DFT (PBEsol) predicts that Mn2O6SnZr (space group R3, No. 146) has a net magnetic moment μ of 0.00 Bohr magnetons per atom.

DFT (PBEsol) predicts that CoNi (space group Imma) has a net magnetic moment μ of 1.12 Bohr magnetons per atom. Experimentally, Co0.5Ni0.5 (alloy, fcc, Fm-3m) has a saturation moment per atom of 1.173 μB (298 K).

DFT-LDA gives Ba2RuTaO6 (space group Fm-3m) a net magnetic moment μ of 0.05 Bohr magnetons per atom.

DFT (PBE) predicts that Mn6N2PtTa (space group P4/mmm, No. 123) (on the lattice of Mn6RuPtN2) (remark: doubtful) has a net magnetic moment μ of 1.10 Bohr magnetons per atom.